DFT results

| Compound | Symmetry | Case | Theory | Remark | Result |
|---|---|---|---|---|---|
| trigonal HfCuZn | P31m, trigonal | Cd$_\text{Cu}$ center (next to 6 Hf and 3 Zn), 1 in 9 | BEEF-vdW | - | density of states within about 0.4 eV of the Fermi level 0.630 states/eV per atom |
| orthorhombic SrMg$_2$Ag(001) slab | Cmcm, orthorhombic | 4.2 Å film | HSE06 hybrid DFT | doubtful: it includes the strain energy of another functional's geometry | surface energy 0.7 J/m2 |
| tetragonal Sc$_4$TiSb$_5$ | I4/mmm, tetragonal | - | r2SCAN meta-GGA | - | volume 25 Å³/atom |
| orthorhombic CoGe(100) slab | Pnma, orthorhombic | 13.4 Å film | r2SCAN meta-GGA | - | spin polarisation near the Fermi level -35.08 %; largest spin moment on one atom 1.671 μB |
| monoclinic Ir$_2$Pt$_6$GeSi$_7$ | Pm, monoclinic | neutral Pt$_\text{i}$ center, 32-atom cell, from the pure elements | r2SCAN meta-GGA | - | formation energy 2.0 eV |
| MnFe3Co3 | R3m | (11-20) surface, 6.1 Å film | GGA-PBEsol | doubtful | surface energy 3.0 J/m2 |
| monoclinic HfSn$_3$S$_5$Se$_3$ | Pm, monoclinic | - | rVV10 | - | volume 25 Å³/atom |
| monoclinic Sn$_3$GeSi$_{10}$ | Cm, monoclinic | P$_\text{Si}$ center (site 9 of 10), 1 in 50 | r2SCAN meta-GGA | - | substitution energy 0.5 eV |
| orthorhombic CoPdAu$_2$Ni$_3$ | Imm2, orthorhombic | - | GGA-PBEsol | - | volume 13 Å³/atom |
| hexagonal Ti$_3$Ir$_2$NiAl$_3$ | P$\bar{6}$2m, hexagonal | neutral Al$_\text{Ti}$ center, 27-atom cell, from the pure elements | OFR2 | doubtful: it includes the strain energy of another functional's geometry | formation energy 0.6 eV |
| Zr$_2$CS MAX phase | - | neutral V$_\text{C}$ center, 32-atom cell, from the pure elements | GGA-PBEsol | - | formation energy 3.1 eV |
| tetragonal PtPdNi$_2$Si$_2$ | P4mm, tetragonal | Cu$_\text{Ni}$ center, 1 in 8 | GGA-PBEsol | - | substitution energy 1.2 eV |
| orthorhombic Pt$_2$PdB(100) slab | Cmcm, orthorhombic | 8.4 Å film | DFT-LDA | - | work function 5.3 eV |
| SrPdSn3 | I4mm | neutral Pd vacancy, 25-atom cell | GGA-PBEsol | - | density of states within about 0.4 eV of the Fermi level 0.358 states/eV per atom |
| tetragonal CoAl$_3$ | P4$_2$/mnm, tetragonal | neutral V$_\text{Co}$ center, 32-atom cell, Al-rich | DFT-LDA | doubtful: it includes the strain energy of another functional's geometry | formation energy 0.6 eV |
| CaMg2S3 | Immm | neutral Mg vacancy, 30-atom cell, from the pure elements | GGA-PBEsol | doubtful | formation energy 5.6 eV |
| hexagonal Y$_3$PtPd$_2$In$_3$(10$\bar{1}$0) slab | P$\bar{6}$2m, hexagonal | 19.7 Å film | HSE12s | doubtful | density of states within about 0.2 eV of the Fermi level 0.587 states/eV per atom |
| rhombohedral La$_2$YLuO$_6$ | R3, rhombohedral | - | HSE06 hybrid DFT | - | hole mass (harmonic mean over directions) 1.445 m_e; energy of mixing from LaLuO3 and LaYO3 in the R-3 structure 0.112 meV/atom |
| tetragonal YSc$_2$Al | P4mm, tetragonal | - | GGA-PBEsol | - | elastic constant C13 55.57 GPa; elastic constant C33 74.66 GPa; elastic constant C44 58.01 GPa; Poisson's ratio (Hill average) 0.276; longitudinal speed of sound in a polycrystal 5.284 km/s; transverse speed of sound in a polycrystal 2.941 km/s |
| orthorhombic Nb$_2$WMoSi$_8$ | Cmm2, orthorhombic | - | SG4 | - | density of states within about 0.4 eV of the Fermi level 0.264 states/eV per atom |
| Ta3Nb3Pt2 | R32 | - | HISS | - | density of states within about 0.4 eV of the Fermi level 0.730 states/eV per atom |
| tetragonal BaMgRu$_2$O$_8$ | I$\bar{4}$, tetragonal | - | r2SCAN meta-GGA | - | formation energy -1.6 eV/atom |
| Ta2Nb2Mn | I4/mmm | (110) surface, 8.9 Å film | HSE06 hybrid DFT | - | density of states within about 0.2 eV of the Fermi level 0.801 states/eV per atom |
| In4NAs3 | Amm2 | neutral In vacancy (next to 2 N), 32-atom cell, from the pure elements | r2SCAN+D4 | - | formation energy 2.8 eV |